DFT results

When SrIrAlO₆ (strontium iridium aluminum oxide) in P3̄1c is calculated with DFT-LDA (remark: doubtful: it includes the strain energy of another functional's geometry), the formation energy is -2.20 eV atom⁻¹.